DFT results

PET-MAD-S 1.6 (machine-learned potential) gives Nb1 Rh3 Ti2 (P4/mmm) a cell volume per atom of 15.1 Å^3/atom.